Calculated properties

- calcium- and silicon-codoped wurtzite AlN, with 8.33% and 8.33% of cation sites occupied, respectively, -1% biaxially strained (0001) film, disorder represented by a single Al₄₀Ca₄Si₄N₄₈ SQS, concerted polarization flip through the flat-layered hexagonal structure: r²SCAN (remark: not checked against measurements) activation barrier for ferroelectric switching 549.8 meV per formula unit, ΔE between final and initial polarization states, E_final − E_initial, with dopants kept on their original sites 1.6 meV per formula unit, spontaneous polarization P_s (half the switched charge along c) 137.1 μC/cm2
- HfO₂ (polar orthorhombic, Pca2_1) with Sc on 6.25% of cation sites and O-site vacancies of which 1.56% of O sites are compensating and 3.12% uncompensated, unstressed, one Hf₃₀Sc₂O₆₁ SQS, uniform polarization inversion, polar → tetragonal → reversed polar: HSE06 on r²SCAN+rVV10 geometries (remark: not checked against measurements) activation barrier for ferroelectric switching 60.4 meV per formula unit
- wz-Al₀.₈₃Sc₀.₁₇N with a cation-site Y concentration of 2.08%, zero stress, single Al₃₉Sc₈YN₄₈ SQS, lowest-energy unconstrained switching path found, 48 f.u. reversed: HSE06 on r²SCAN+rVV10 geometries (remark: not checked against measurements) activation barrier for ferroelectric switching 73.3 meV per formula unit
- polar orthorhombic ZrO₂ (space group Pca2_1) with 12.5% of the cations replaced by Nb and 6.25% of the anions replaced by N, stress-free, one Zr₂₈Nb₄O₆₀N₄ SQS, homogeneous ferroelectric reversal, oxygen shifting across the cation planes via the Pbcm phase: HSE06 on r²SCAN+rVV10 geometries (remark: not checked against measurements) activation barrier for ferroelectric switching 139.6 meV per formula unit
- Pca21-phase HfO₂ doped with 6.25% Y and 3.12% Ti (cation-site basis) and containing 1.56% compensating O vacancies (O-site basis), unstressed, one Hf₂₉Y₂TiO₆₃ SQS, uniform polarization inversion, polar → tetragonal → reversed polar: r²SCAN (remark: not checked against measurements; the tetragonal structure is distorted) activation barrier for ferroelectric switching 48.9 meV per formula unit, ΔE between final and initial polarization states, E_final − E_initial, with dopants kept on their original sites 2.1 meV per formula unit, spontaneous polarization P_s (half the switched charge along c) 47.4 μC/cm2
- Mn-doped polar orthorhombic HfO₂ (Pca2₁) with Mn on 3.12% of cation sites and charge-compensating vacancies on 1.56% of O sites, unstressed, one Hf₃₁MnO₆₃ SQS, uniform polarization inversion, polar → tetragonal → reversed polar: r²SCAN+rVV10 (remark: not checked against measurements) activation barrier for ferroelectric switching 69.0 meV per formula unit, ΔE between final and initial polarization states, E_final − E_initial, with dopants kept on their original sites 11.3 meV per formula unit, spontaneous polarization P_s (half the switched charge along c) 50.3 μC/cm2
- magnesium- and titanium-codoped wurtzite AlN, with 16.7% and 16.7% of cation sites occupied, respectively, zero stress, single Al₃₂Mg₈Ti₈N₄₈ SQS, lowest-energy unconstrained switching path found, 48 f.u. reversed: HSE06 on r²SCAN+rVV10 geometries (remark: not checked against measurements) activation barrier for ferroelectric switching 63.8 meV per formula unit
- Pca21-phase Hf₀.₅Zr₀.₅O₂ doped with 3.12% Gd and 3.12% Ga (cation-site basis) and containing 1.56% compensating O vacancies (O-site basis), at zero stress, one Hf₁₅Zr₁₅GdGaO₆₃ SQS realization, spatially uniform switching, roles of polar and spacer layers exchanged: r²SCAN (remark: not checked against measurements) activation barrier for ferroelectric switching 40.5 meV per formula unit, ΔE between final and initial polarization states, E_final − E_initial, with dopants kept on their original sites 11.6 meV per formula unit, spontaneous polarization P_s (half the switched charge along c) 46.2 μC/cm2
- polar orthorhombic ZrO₂ (space group Pca2_1) with 3.12% of the cations replaced by Al and 1.56% of the anions replaced by F, unstressed, one Zr₃₁AlO₆₃F SQS, uniform polarization inversion, polar → tetragonal → reversed polar: r²SCAN+rVV10 (remark: not checked against measurements) activation barrier for ferroelectric switching 37.8 meV per formula unit, ΔE between final and initial polarization states, E_final − E_initial, with dopants kept on their original sites 10.2 meV per formula unit, spontaneous polarization P_s (half the switched charge along c) 49.2 μC/cm2
- polar Pca2₁ orthorhombic HfO₂, (001)-oriented film under +3% epitaxial (biaxial) strain, coherent switching by the shift-across (SA) path through Pbcm: r²SCAN (remark: not checked against measurements) activation barrier for ferroelectric switching 198.8 meV per formula unit, spontaneous polarization P_s (half the switched charge along c) 76.4 μC/cm2
- magnesium- and titanium-codoped wurtzite GaN, with 12.5% and 12.5% of cation sites occupied, respectively, fully relaxed, one Ga₃₆Mg₆Ti₆N₄₈ SQS, uniform switching through the layered hexagonal (P6_3/mmc) structure: r²SCAN (remark: not checked against measurements) activation barrier for ferroelectric switching 302.2 meV per formula unit, ΔE between final and initial polarization states, E_final − E_initial, with dopants kept on their original sites -0.3 meV per formula unit, spontaneous polarization P_s (half the switched charge along c) 128.6 μC/cm2
- Bi-doped polar orthorhombic Hf₀.₅Zr₀.₅O₂ (Pca2₁) with Bi on 18.8% of cation sites and charge-compensating vacancies on 4.69% of O sites, stress-free, one Hf₁₃Zr₁₃Bi₆O₆₁ SQS, homogeneous ferroelectric reversal, oxygen shifting across the cation planes via the Pbcm phase: HSE06 on r²SCAN+rVV10 geometries (remark: not checked against measurements) activation barrier for ferroelectric switching 146.6 meV per formula unit